Relaxed structures from a DFT study of Mn on Al's site at the Al core of the 90° Shockley partial in AlAs (F-43m)

They can include metastable forms and reference structures, such as a clean host or a free molecule. Learned potentials proposed many of the starting structures, and made any amorphous part.

The defect in the dipole's cell (Al287As288Mn, net moment 4 μB), relaxed in r2SCAN:
576
Lattice="19.6482 -19.728 0.0167 22.0094 19.728 -0.0284 0 0 16.0645" pbc="T T T"
As 15.687 -13.558 0.015
Al 18.013 -12.737 0.012
As 10.99 -10.277 0.024
As 17.979 -10.271 0.011
Al 20.302 -9.453 0.007
As 20.336 -6.988 0.01
As 27.228 -6.996 0.002
Al 8.613 -6.151 0.019
Al 22.656 -6.162 0.003
Al 29.539 -6.208 0.017
Al 15.708 -6.149 0.003
As 36.283 -3.786 -0.003
As 8.528 -3.692 0.019
As 22.782 -3.697 0.001
As 29.605 -3.744 0.006
Al 3.839 -2.864 0.009
Al 18.195 -2.868 0.003
As 3.563 -0.404 0.002
Al 7.919 0.425 0.035
As 35.49 2.83 0.017
As 21.185 2.877 -0.003
As 14.418 3.032 0.013
Al 23.52 3.713 -0.008
Al 37.815 3.706 -0.007
Al 9.874 3.81 0.003
Al 16.703 3.778 0.015
As 30.654 6.107 0.03
As 16.761 6.216 0.014
As 23.632 6.172 0
Al 12.166 7.011 0.001
Al 19.059 7.017 0.007
Al 25.966 6.983 0.003
Al 32.993 6.959 0.005
As 12.158 9.443 -0.005
As 25.999 9.448 0.001
As 19.071 9.467 0.01
Al 14.463 10.236 0.029
Al 21.374 10.29 0.001
Al 28.328 10.268 0.009
As 21.333 12.748 -0.001
As 28.301 12.735 -0.005
Al 16.725 13.498 0
Al 23.641 13.571 -0.007
As 23.536 16.031 -0.015
Al 18.894 16.834 -0.015
Al 30.645 3.623 0.077
As 14.433 12.678 0.064
Al 31.927 -3.015 0.201
Al 13.976 0.64 0.293
As 32.486 -0.608 0.701
Al 11.689 0.637 1.481
As 34.771 -0.609 1.77
As 12.271 -3.602 1.892
As 28.819 -0.472 1.912
Al 24.354 0.427 1.93
As 16.997 -16.844 2.02
Al 19.31 -16.019 2.014
As 19.183 -13.56 2.015
As 26.069 -13.518 1.992
Al 14.482 -12.768 2.024
Al 21.494 -12.741 2.009
As 14.475 -10.282 2.018
As 21.453 -10.28 2.012
As 28.336 -10.262 2.004
Al 16.811 -9.45 2.02
Al 23.759 -9.452 2.008
Al 30.652 -9.51 2.015
Al 9.83 -9.419 2.037
As 30.641 -7.081 2.013
As 16.848 -6.976 2.025
As 23.784 -6.993 2.009
As 9.843 -6.925 2.025
Al 19.187 -6.16 2.018
Al 26.093 -6.181 2.005
Al 12.193 -6.088 1.969
As 5.041 -3.68 2.029
As 19.315 -3.694 2.022
As 26.185 -3.719 1.995
Al 35.15 -3.039 2.021
Al 21.657 -2.86 2.004
Al 28.495 -2.931 2.001
Al 14.705 -2.823 2.001
As 21.993 -0.408 1.985
Al 4.664 0.42 2.043
Al 17.541 0.416 2.044
Al 39.349 0.43 1.975
As 4.238 2.865 1.999
As 17.772 2.875 2.019
As 24.687 2.876 1.989
As 10.984 2.956 1.969
Al 34.206 3.575 2.021
Al 20.075 3.713 2.016
Al 27.061 3.672 1.995
Al 6.488 3.766 1.969
Al 13.249 3.822 1.998
As 27.14 6.143 2.005
As 34.153 6.074 2.005
As 20.18 6.171 2.015
As 13.305 6.251 2.019
Al 8.71 7.032 1.976
Al 15.614 7.007 2.023
Al 22.491 7.002 2.012
Al 29.488 6.952 2.042
As 15.617 9.447 2.033
As 29.515 9.439 2.018
As 22.524 9.463 2.011
Al 17.913 10.269 2.02
Al 24.842 10.286 2.01
As 17.869 12.721 2.022
As 24.814 12.75 2.005
Al 20.161 13.556 2.007
Al 27.135 13.583 2.007
As 20.046 16.013 1.998
Al 22.335 16.852 1.986
As 22.035 19.31 1.956
Al 32.935 -6.301 2.115
Al 7.363 -2.807 2.056
As 15.269 -0.425 2.083
As 31.764 2.779 2.133
As 32.89 -3.87 2.238
As 7.04 -0.353 2.161
Al 31.063 0.404 2.411
As 11.824 -0.408 3.735
Al 11.193 -2.78 3.948
As 38.131 -0.42 3.925
Al 27.692 0.405 3.889
Al 35.74 0.408 3.928
As 20.449 -16.855 4.027
Al 22.746 -16.026 4.024
As 15.682 -13.568 4.028
As 22.632 -13.57 4.021
Al 18.009 -12.744 4.024
Al 24.925 -12.739 4.016
As 10.994 -10.29 4.036
As 17.979 -10.278 4.024
As 24.882 -10.289 4.018
Al 20.301 -9.458 4.021
Al 27.181 -9.485 4.013
Al 13.317 -9.416 4.023
As 20.334 -6.994 4.022
As 27.177 -7.049 4.015
As 13.338 -6.924 4.008
Al 29.494 -6.335 4.019
Al 22.652 -6.165 4.016
Al 15.694 -6.129 4.036
Al 8.685 -6.028 4.034
As 29.481 -3.919 3.992
As 22.77 -3.703 4.011
As 8.717 -3.509 4.033
Al 3.793 -2.88 4.022
Al 18.179 -2.853 4.034
Al 25.09 -2.879 4
As 3.443 -0.429 3.989
As 25.378 -0.422 3.974
Al 1.123 0.418 3.994
Al 20.906 0.423 4.034
As 28.209 2.831 4.024
As 14.334 2.869 3.981
As 21.207 2.875 4.019
As 35.462 2.855 4.012
As 7.571 3.021 3.994
Al 16.631 3.699 4.018
Al 23.54 3.708 4.006
Al 37.804 3.695 3.994
Al 9.861 3.811 3.981
As 9.861 6.249 3.973
As 16.726 6.156 4.027
As 23.65 6.172 4.013
Al 32.995 6.945 4.021
Al 12.158 7.033 4.019
Al 19.029 6.984 4.022
Al 25.982 6.992 4.013
As 19.053 9.44 4.025
As 12.151 9.464 4.02
As 26.024 9.466 4.013
Al 14.466 10.222 4.048
Al 21.356 10.273 4.019
Al 28.356 10.307 4.02
As 21.314 12.731 4.016
As 28.362 12.795 4.008
Al 16.718 13.518 4.038
Al 23.62 13.555 4.009
As 23.499 16.012 3.998
Al 18.875 16.853 3.995
As 36.272 -3.756 4.063
As 15.797 -3.658 4.052
As 18.562 -0.409 4.096
Al 14.109 0.397 4.068
Al 30.624 3.622 4.133
As 30.647 6.104 4.072
As 14.446 12.652 4.085
Al 31.697 -3.044 4.235
Al 8.062 0.625 4.235
As 31.17 -0.625 4.705
Al 10.365 0.62 5.383
As 28.877 -0.629 5.76
As 10.99 2.946 5.948
As 16.965 -16.854 6.035
Al 19.284 -16.03 6.036
As 19.169 -13.568 6.036
As 26.063 -13.524 6.036
Al 14.515 -12.73 6.041
Al 21.481 -12.749 6.033
As 14.491 -10.255 6.031
As 21.441 -10.288 6.032
As 28.334 -10.265 6.021
Al 23.747 -9.464 6.027
Al 30.644 -9.492 6.043
Al 9.831 -9.425 6.043
Al 16.825 -9.444 6.034
As 30.633 -7.06 6.048
As 16.861 -6.977 6.034
As 23.765 -7.009 6.028
As 9.842 -6.931 6.035
Al 19.196 -6.162 6.033
Al 26.074 -6.214 6.026
Al 12.184 -6.076 6.033
As 26.14 -3.763 6.015
As 5.006 -3.715 6.02
As 19.324 -3.701 6.035
As 12.244 -3.585 6.04
Al 28.454 -3.047 5.993
Al 21.665 -2.867 6.027
Al 7.315 -2.824 6.01
As 34.793 -0.456 5.974
As 6.741 -0.425 6.012
As 22.005 -0.417 6.043
Al 4.472 0.407 6.031
Al 24.334 0.434 6.009
Al 39.289 0.416 5.96
As 4.22 2.869 6.018
As 17.744 2.868 6.031
As 24.673 2.881 6.022
Al 13.272 3.742 5.989
Al 20.061 3.698 6.023
Al 27.034 3.691 6.016
Al 6.485 3.757 6.025
As 13.295 6.19 6.009
As 20.172 6.159 6.027
As 27.133 6.157 6.027
As 34.201 6.15 6.029
Al 8.708 7.024 5.985
Al 15.597 6.987 6.035
Al 22.487 6.988 6.02
As 22.517 9.449 6.023
As 29.511 9.449 6.034
Al 17.906 10.257 6.033
Al 24.836 10.269 6.02
As 17.866 12.707 6.039
As 24.8 12.73 6.013
Al 20.152 13.56 6.02
Al 27.118 13.558 6.009
As 20.03 16.02 6.009
Al 22.319 16.854 6.001
As 21.999 19.313 5.968
Al 32.935 -6.285 6.1
Al 35.102 -2.915 6.054
Al 14.652 -2.799 6.077
Al 17.368 0.423 6.093
As 31.94 2.838 6.141
Al 34.281 3.681 6.058
Al 29.479 6.969 6.062
As 15.609 9.43 6.054
As 32.889 -3.855 6.171
As 14.983 -0.351 6.218
Al 32.518 0.439 6.424
As 10.189 -0.414 7.664
Al 10.825 -2.791 7.94
Al 27.943 0.403 7.903
Al 9.864 3.794 7.932
As 20.447 -16.858 8.044
Al 22.747 -16.031 8.047
As 22.637 -13.57 8.041
Al 18.008 -12.741 8.049
Al 24.926 -12.716 8.04
As 17.977 -10.274 8.046
As 24.893 -10.267 8.038
Al 20.3 -9.455 8.043
Al 27.198 -9.465 8.033
Al 13.32 -9.43 8.044
As 20.334 -6.991 8.045
As 27.207 -7.018 8.036
As 13.355 -6.946 8.03
Al 22.654 -6.164 8.039
Al 8.608 -6.15 8.039
Al 15.707 -6.149 8.046
As 29.552 -3.791 8.037
As 8.518 -3.694 8.024
As 22.781 -3.7 8.036
Al 3.805 -2.877 8.033
Al 18.193 -2.871 8.049
Al 25.106 -2.866 8.023
As 25.544 -0.421 7.951
As 38.25 -0.425 7.999
Al 1.103 0.411 8.032
Al 7.887 0.381 7.983
Al 20.862 0.422 8.036
Al 35.906 0.361 8.015
As 28.246 2.847 7.998
As 35.478 2.822 8.05
As 7.632 2.862 7.99
As 21.183 2.872 8.038
As 14.401 3.014 8.026
Al 23.52 3.707 8.029
Al 37.797 3.695 8.03
Al 16.687 3.764 8.038
As 9.852 6.23 7.985
As 16.752 6.204 8.043
As 23.632 6.165 8.034
Al 12.159 7.004 8.009
Al 19.05 7.009 8.035
Al 25.966 6.976 8.036
Al 32.996 6.952 8.043
As 12.155 9.438 8.021
As 25.998 9.441 8.032
As 19.063 9.459 8.04
Al 21.365 10.283 8.03
Al 28.327 10.262 8.042
As 21.319 12.741 8.027
As 28.297 12.728 8.023
Al 16.707 13.525 8.04
Al 23.626 13.56 8.02
As 23.507 16.018 8.007
Al 18.869 16.844 8.021
As 15.684 -13.565 8.051
As 10.991 -10.282 8.056
Al 29.513 -6.236 8.052
As 36.253 -3.757 8.05
As 15.828 -3.687 8.052
As 3.435 -0.428 8.067
As 18.524 -0.423 8.071
Al 30.648 3.615 8.117
As 30.656 6.102 8.066
Al 14.457 10.24 8.059
As 14.423 12.682 8.1
Al 31.846 -3.003 8.208
Al 13.948 0.622 8.297
As 32.251 -0.636 8.574
Al 11.582 0.692 9.322
As 12.216 -3.541 9.934
As 10.98 3.001 9.935
As 26.081 -13.55 10.028
Al 21.491 -12.744 10.049
As 21.451 -10.283 10.048
As 28.342 -10.276 10.036
Al 23.757 -9.455 10.047
Al 30.655 -9.508 10.043
As 30.645 -7.079 10.044
As 23.781 -6.998 10.045
As 9.836 -6.926 10.049
Al 26.088 -6.188 10.041
Al 12.173 -6.05 10.006
As 5.01 -3.706 10.047
As 26.178 -3.728 10.034
Al 21.66 -2.864 10.042
Al 28.485 -2.936 10.037
Al 7.323 -2.833 10.037
Al 14.665 -2.832 10.043
As 28.795 -0.478 9.985
As 34.758 -0.515 9.965
As 21.999 -0.413 10.029
Al 4.636 0.408 10.044
Al 24.36 0.422 9.968
Al 39.346 0.421 10.018
As 4.264 2.862 10.026
As 24.689 2.871 10.025
Al 6.543 3.724 10.008
Al 20.056 3.703 10.049
Al 27.064 3.667 10.029
Al 13.245 3.847 9.993
As 27.141 6.138 10.038
As 34.155 6.063 10.043
As 20.169 6.162 10.045
As 13.303 6.268 10.037
Al 8.718 7.014 10
Al 15.613 7.014 10.048
Al 22.482 6.994 10.041
As 22.515 9.454 10.04
Al 17.91 10.273 10.048
Al 24.833 10.275 10.038
As 17.865 12.723 10.048
As 24.8 12.737 10.031
Al 20.157 13.558 10.037
Al 27.119 13.564 10.031
As 20.041 16.013 10.024
Al 22.329 16.849 10.017
As 22.026 19.305 10.02
As 16.989 -16.851 10.056
Al 19.3 -16.024 10.055
As 19.182 -13.564 10.052
Al 14.479 -12.773 10.06
As 14.475 -10.285 10.053
Al 16.811 -9.454 10.056
Al 9.829 -9.421 10.065
As 16.85 -6.981 10.062
Al 32.93 -6.258 10.142
Al 19.188 -6.165 10.055
As 19.318 -3.7 10.062
Al 35.144 -2.916 10.073
As 6.981 -0.405 10.074
Al 17.459 0.414 10.107
As 17.743 2.868 10.053
Al 34.217 3.554 10.067
Al 29.491 6.944 10.077
As 29.514 9.433 10.051
As 15.615 9.452 10.063
As 32.891 -3.825 10.242
As 15.141 -0.417 10.166
As 31.775 2.757 10.166
Al 31.068 0.375 10.411
As 11.352 -0.31 11.757
Al 27.676 0.41 11.938
Al 35.88 0.401 11.935
Al 24.94 -12.749 12.044
As 24.89 -10.297 12.05
Al 27.189 -9.49 12.044
As 27.184 -7.053 12.048
As 13.33 -6.914 12.032
Al 29.5 -6.33 12.049
As 29.492 -3.914 12.027
As 22.774 -3.707 12.048
As 8.65 -3.556 12.044
Al 25.093 -2.882 12.039
Al 11.07 -2.789 11.991
As 3.5 -0.427 12.042
As 25.373 -0.426 12.018
As 38.24 -0.417 12.024
Al 1.167 0.418 12.037
Mn 8.308 0.482 11.999
As 7.652 2.914 12.015
As 14.282 2.903 12.01
As 21.196 2.873 12.049
Al 16.611 3.698 12.049
Al 23.532 3.705 12.035
Al 37.811 3.7 12.033
Al 9.874 3.808 11.961
As 9.879 6.244 12.009
As 23.643 6.169 12.043
Al 12.17 7.045 12.044
Al 25.976 6.988 12.042
As 26.016 9.46 12.043
Al 21.355 10.272 12.048
As 21.317 12.731 12.044
As 28.344 12.779 12.036
Al 23.623 13.556 12.038
As 23.509 16.015 12.027
Al 18.897 16.856 12.036
As 20.469 -16.856 12.058
Al 22.772 -16.034 12.051
As 15.691 -13.564 12.061
As 22.644 -13.576 12.053
Al 18.014 -12.742 12.058
As 10.99 -10.289 12.068
As 17.982 -10.278 12.058
Al 20.303 -9.459 12.055
Al 13.312 -9.411 12.05
As 20.338 -6.997 12.056
Al 22.654 -6.166 12.051
Al 8.664 -6.061 12.057
Al 15.69 -6.131 12.068
As 36.289 -3.752 12.073
As 15.785 -3.659 12.083
Al 3.805 -2.882 12.052
Al 18.171 -2.859 12.065
As 18.531 -0.412 12.125
Al 20.887 0.421 12.062
Al 13.908 0.462 12.091
As 28.211 2.832 12.061
As 35.487 2.849 12.06
As 30.651 6.091 12.107
As 16.714 6.156 12.057
Al 32.995 6.944 12.051
Al 19.023 6.98 12.051
As 19.051 9.436 12.051
As 12.156 9.474 12.052
Al 14.469 10.238 12.075
Al 28.347 10.295 12.051
As 14.448 12.671 12.107
Al 16.724 13.528 12.063
Al 30.635 3.601 12.161
Al 31.712 -3.035 12.253
As 31.203 -0.618 12.776
As 28.892 -0.617 13.796
Al 10.85 0.671 13.912
As 12.219 -3.576 14.047
Al 28.472 -3.032 14.023
As 34.862 -0.466 13.963
As 7.016 -0.388 14.009
Al 4.662 0.415 14.021
Al 24.324 0.439 14.036
Al 39.383 0.429 14.015
As 4.274 2.866 14.038
As 10.993 3.052 14.022
Al 6.549 3.732 14.023
Al 27.031 3.699 14.043
Al 8.722 7.02 14.022
As 24.807 12.74 14.046
Al 27.128 13.568 14.042
As 20.058 16.016 14.043
Al 22.347 16.854 14.04
As 22.076 19.315 14.026
As 16.988 -16.847 14.072
Al 19.305 -16.025 14.066
As 19.18 -13.564 14.067
As 26.086 -13.543 14.058
Al 14.518 -12.728 14.067
Al 21.492 -12.747 14.061
As 14.491 -10.254 14.055
As 21.449 -10.286 14.064
As 28.345 -10.267 14.054
Al 23.754 -9.46 14.054
Al 30.652 -9.485 14.078
Al 9.828 -9.425 14.075
Al 16.825 -9.445 14.064
As 30.644 -7.051 14.08
As 16.863 -6.98 14.061
As 23.774 -7.005 14.059
As 9.833 -6.931 14.067
Al 32.948 -6.277 14.131
Al 19.198 -6.165 14.062
Al 26.084 -6.21 14.056
Al 12.174 -6.079 14.055
As 26.158 -3.758 14.052
As 5.026 -3.699 14.056
As 19.326 -3.705 14.06
Al 21.664 -2.869 14.056
Al 35.141 -2.928 14.065
Al 7.342 -2.826 14.061
Al 14.632 -2.798 14.099
As 22.003 -0.419 14.061
Al 17.316 0.431 14.101
As 17.726 2.871 14.059
As 24.671 2.885 14.051
Al 20.052 3.698 14.051
Al 34.298 3.687 14.081
Al 13.315 3.796 14.055
As 13.3 6.228 14.051
As 20.167 6.161 14.057
As 27.13 6.162 14.058
As 34.203 6.155 14.061
Al 15.61 7.002 14.07
Al 22.484 6.991 14.051
Al 29.478 6.967 14.089
As 15.614 9.443 14.082
As 29.508 9.448 14.065
As 22.518 9.453 14.054
Al 17.915 10.258 14.062
Al 24.838 10.275 14.051
As 17.88 12.704 14.06
Al 20.167 13.558 14.054
As 32.915 -3.841 14.197
As 14.881 -0.332 14.205
As 31.959 2.825 14.187
Al 32.628 0.442 14.465
As 10.221 -0.463 15.932
Al 27.925 0.417 15.916
Al 35.976 0.392 15.942
As 13.359 -6.957 16.044
Al 10.861 -2.867 16.009
Al 25.107 -2.863 16.05
As 25.534 -0.416 15.978
As 38.289 -0.431 16.023
Al 20.866 0.427 16.044
As 7.639 2.89 16.05
As 28.242 2.856 16.026
As 9.859 6.241 16.035
As 20.472 -16.855 16.071
Al 22.77 -16.031 16.06
As 22.65 -13.568 16.066
Al 24.936 -12.708 16.052
As 24.904 -10.257 16.062
Al 13.322 -9.436 16.067
Al 27.209 -9.448 16.06
As 15.831 -3.685 16.06
As 18.534 -0.42 16.051
Al 1.198 0.42 16.062
